LaGaGe (P-6m2)
functional: LAK
remark: doubtful: it includes the strain energy of another functional's geometry
formation energy from the elements: -0.76 eV per atom

BeCd2PbSe4 (Pmm2)
functional: LDA
remark: doubtful: it includes the strain energy of another functional's geometry
formation energy from the elements: -0.48 eV per atom